First-principles data

* K2LiPa3S8 (space group Cm): HSE06 calculated smallest valence-to-conduction band separation at the same k-point 0.70 eV
* Fe5Al (space group Cmmm): r2SCAN Al local moment -0.14 Bohr magnetons
* huntite-type holmium aluminum borate: r2SCAN EFG Vzz (Al) -0.35 ×10²¹ V/m², η of the EFG at Al 0.37, magnitude of the Al quadrupole coupling constant 1.24 MHz, position of the highest-frequency peak in the aluminum NQR spectrum 0.362 MHz
* tetragonal LaY₅Al₄ (space group P4/mmm): r2SCAN color coordinate L* 82, CIE 1976 a* coordinate -1, CIELAB b* 2, chroma C* 2
* sanbornite (barium disilicate): r2SCAN K/G 3.27, longitudinal sound velocity 3.88 km s⁻¹, shear wave velocity 1.81 km s⁻¹, average acoustic velocity 2.03 km s⁻¹, Debye temperature θD 241 K, lower limit of lattice thermal conductivity 0.66 W m-1 K-1
* orthorhombic RhGeTe₄ (space group Cmc2₁): r2SCAN+rVV10 electronic density of states at the Fermi level N(EF) 0.30 per eV per atom
* trigonal Pd₂IrTe₆ (space group P-31m): r2SCAN+rVV10 maximum ρλ over the transport axes 26.2 ×10⁻¹⁶ Ω m²
* Ti3MoZn2 (space group Cmmm): r2SCAN elastic constant C44 64.8 GPa, elastic constant C55 61.8 GPa, elastic constant C66 33.7 GPa
* triclinic Hf₂ON₂ (space group P1): r2SCAN m*_DOS (electrons) 0.72 m0, CB effective density of states at room temperature 1.5e+19 per cm³, energy separation between the two lowest conduction bands 0.59 eV, effective mass (holes) 2.3 m0, density of states effective mass of holes 4.3 m0, VB effective density of states at room temperature 2.2e+20 per cm³
* monoclinic potassium hexabromorhenate (space group C2/m): HSE06 calculated smallest valence-to-conduction band separation at the same k-point 2.77 eV
* orthorhombic KEuPS₄ (space group Pnma): r2SCAN+rVV10 3p-projected electron count per K site in the occupied bands 6.0, barycentre of the filled part of the K 3p band referenced to the valence band edge Ev -15.45 eV, 5d-projected electron count per Eu site in the occupied bands 1.3, 4f-projected electron count per Eu site in the occupied bands 6.9, barycentre of the filled part of the Eu 4f band referenced to the valence band edge Ev -0.11 eV, 3p-projected electron count per P site in the occupied bands 2.8
* Ca6PtBi2 (space group P-62m): r2SCAN+rVV10 average Bader volume of Ca 16.7 Å3, average Bader volume of Pt 58.2 Å3, average Bader volume of Bi 56.5 Å3
* monoclinic Cs₂Cu₂ThTe₄ (space group C2/m): r2SCAN+rVV10 formation energy relative to the convex hull 0.0 meV/atom, E_coh per atom 3.95 eV/atom, mass per unit volume 6.22 g/cm³, formation energy per atom including spin-orbit coupling -1.030 eV/atom
* monoclinic K₃Eu(AsO₄)₂ (space group P2₁/m), Eu-151 Moessbauer spectrometry: r2SCAN δIS (Eu, rel. to EuF₃) 1.0 mm/s
* Sr3Au4In7 (space group C2/m): r2SCAN formation energy from the elements -0.61 eV/atom
* cubic BiCu₃Cr₄O₁₂ (space group Im-3): r2SCAN+U color coordinate L* 55, CIE 1976 a* coordinate -2, CIELAB b* -6, chroma C* 6